Na3OBr (Pm-3m) was studied in r2SCAN meta-GGA, where its valence-band separation E$_{v1}$ − E$_{v2}$ equals 0.00 eV. intermetallic Sr$_{2}$MgZn$_{3}$Al$_{4}$ (P-4m2) was studied in r2SCAN meta-GGA, where its mean Bader basin volume V$_{Bader}$ of Sr equals 19.6 Å3, its mean Bader basin volume V$_{Bader}$ of Mg equals 7.8 Å3, its mean Bader basin volume V$_{Bader}$ of Zn equals 26.4 Å3 and its mean Bader basin volume V$_{Bader}$ of Al equals 22.6 Å3. Within r2SCAN meta-GGA, Fe2CoRh9 (P4/mmm) is found to have a plasma energy ħω_p of 4.29 eV, an rms band velocity at the Fermi level of 3.42 ×10⁵ m/s, an interconnect figure of merit ρλ of 10.1 ×10⁻¹⁶ Ω m², a plasma frequency along the direction where it is lowest of 3.18 eV, a highest plasma frequency ω$_{p}$ in any direction of 4.75 eV and a resistivity scaling figure of merit ρλ for the best axis of 8.35 ×10⁻¹⁶ Ω m². strontium yttrium tin sulfide (Sr$_{2}$Y$_{2}$Sn$_{2}$S) (I4/mmm) was studied in HSE06 hybrid DFT, where its calculated energy gap equals 0.00 eV. barium lutetium technetium oxide (Ba$_{3}$Lu$_{2}$TcO$_{9}$) (P-3m1) was studied in r2SCAN meta-GGA, where its PDOS(E$_{F}$) of barium 5d orbitals per eV per atom of Ba equals 0.029, its PDOS(E$_{F}$) of lutetium 5d orbitals per eV per atom of Lu equals 0.028, its PDOS(E$_{F}$) of lutetium 4f orbitals per eV per atom of Lu equals 0.010, its PDOS(E$_{F}$) of technetium 4d orbitals per eV per atom of Tc equals 1.06 and its PDOS(E$_{F}$) of oxygen 2p orbitals per eV per atom of O equals 0.087. Within r2SCAN + SOC, cesium cadmium indium bromide (CsCdInBr$_{6}$) (P312) is found to have a spin splitting ΔE$_{VB}$ of 11 meV and a conduction-band spin splitting of 0.00 meV. Within r2SCAN+rVV10, Cu3 Sb1 Te4 (Pmn2$_{1}$) is found to have a volume per atom of 27.4 Å³/atom. magnesium gallium aluminum oxide (MgGaAlO$_{4}$) (P4$_{1}$22) was studied in r2SCAN meta-GGA, where its E$_{g}$ (r2SCAN, no SOC) equals 4.50 eV.